DFT results

r2SCAN predicts that Th2Co2Sn [Immm] has a highest magnetic moment on any atom of 1.34 μ_B, a μ0M of 0.00 T, an absolute value of the spin polarization at EF of 0.0 % and a FM stabilisation energy against the most favourable competing order of -24 meV per magnetic atom.
r2SCAN gives Ba2BiRhO6 [Fm-3m] a highest magnetic moment on any atom of 0.93 μ_B, a μ0M of 0.15 T, an absolute value of the spin polarization at EF of 92 % and a FM stabilisation energy against the most favourable competing order of 17.4 meV per magnetic atom.
r²SCAN+rVV10 gives BaCrO3 [P4/mmm] a highest magnetic moment on any atom of 1.63 μ_B, a μ0M of 0.00 T and a FM stabilisation energy against the most favourable competing order of -47 meV per magnetic atom.
r2SCAN predicts that KNi3TlS2 [R-3m] (remark: the magnetic order is undecided) has a highest magnetic moment on any atom of 0.05 μ_B, a μ0M of 0.01 T, an absolute value of the spin polarization at EF of 35 % and a FM stabilisation energy against the most favourable competing order of 1 meV per magnetic atom.
r2SCAN gives YbSc3 [Pm-3m] a highest magnetic moment on any atom of 0.61 μ_B, a μ0M of 0.30 T, an absolute value of the spin polarization at EF of 66 % and a FM stabilisation energy against the most favourable competing order of 7.1 meV per magnetic atom.
r²SCAN+rVV10 predicts that AuCrSeS [R3m] has a highest magnetic moment on any atom of 2.76 μ_B, a μ0M of 0.00 T and a FM stabilisation energy against the most favourable competing order of -4 meV per magnetic atom.
r2SCAN predicts that Ti3Ta2Sb [P-3m1] has a highest magnetic moment on any atom of 0.99 μ_B, a μ0M of 0.00 T and an absolute value of the spin polarization at EF of 0.0 %.
r2SCAN gives Ba2Rh3Ir [R-3m] a highest magnetic moment on any atom of 0.39 μ_B, a μ0M of 0.09 T, an absolute value of the spin polarization at EF of 22 % and a FM stabilisation energy against the most favourable competing order of 5 meV per magnetic atom.